First-principles data

## Ca2 P1(11-20) surface (#166), 18.7 Å thick film
PBE results
density of states within about 0.2 eV of the Fermi energy: 0.532 states/eV per atom